Computed values

transition-state theory on ωB97M-V//r2SCAN+rVV10 (no better than guessing on published processes) predicts that the initial uptake of BCl3 with no inhibitor on H-passivated Si(100)-2×1 surface (one H per dimer atom) relative to amorphous SiO2 with 4.1 OH groups per nm² (precursor at 10 Pa) (remark: r2SCAN+rVV10 missed its lab check on sticking probabilities; first steps on ideal surfaces, not a film's selectivity; one patch of a glass that a learned potential made; the limits are for a further step that takes 1 s or no time; the slab has a lower form; this approach missed its lab check on selectivity) has a lower limit of log10 of the uptake rate on H-terminated Si over that on SiO2 (400 °C) of -16.1, a lower limit of log10 of the uptake rate on H-terminated Si over that on SiO2 (500 °C) of -14.1, a lower limit of log10 of the uptake rate on H-terminated Si over that on SiO2 (600 °C) of -13.6, a upper limit of log10 of the uptake rate on H-terminated Si over that on SiO2 (400 °C) of -6.1, a upper limit of log10 of the uptake rate on H-terminated Si over that on SiO2 (500 °C) of -5.3 and a upper limit of log10 of the uptake rate on H-terminated Si over that on SiO2 (600 °C) of -4.6.